Calculated properties

We ran HSE06 on Ga3Ba2Si (P6/mmm) and found that its volume per atom is 28.0 Å³/atom.